First-principles data

TaAu<sub>5</sub> (space group C2/m) by HSE -> bulk modulus 155 GPa
Mg<sub>2</sub>RuZn (space group Imm2) by GGA-PBEsol -> bulk modulus 87 GPa
La2C2N4IBr (space group Pm) by PET-OMat-S (machine-learned potential) -> bulk modulus 66 GPa
hafnium monosilicide (space group Fm-3m) by GGA-PBEsol -> bulk modulus 128 GPa
Ag<sub>2</sub>MnSnSe<sub>4</sub> (space group I-42m) by SevenNet-l3i5 (machine-learned potential) -> bulk modulus 44 GPa
TaAgCu4 (space group F-43m) by HSE -> bulk modulus 159 GPa
ScLaSi<sub>2</sub> (space group Amm2) by GGA-PBEsol -> bulk modulus 82 GPa
Zr<sub>2</sub>Hf<sub>3</sub>Ir (space group R-3m) by SevenNet-l3i5 (machine-learned potential) -> bulk modulus 125 GPa
ordered Sn<sub>0.5</sub>Si<sub>0.5</sub>PbO<sub>4</sub> (space group Cmmm) by PET-OMAD-S (machine-learned potential) -> bulk modulus 171 GPa
InAl<sub>5</sub>N<sub>6</sub> (space group R3) by PET-OMAD-S (machine-learned potential) -> bulk modulus 184 GPa
ordered PbMgS<sub>1.5</sub>Se<sub>0.5</sub> (space group R-3m) by PET-OMAD-S (machine-learned potential) -> bulk modulus 62 GPa
ZrSn<sub>2</sub>S<sub>2</sub>Se<sub>4</sub> (space group P3m1) by HSE06+D3(BJ) -> bulk modulus 42 GPa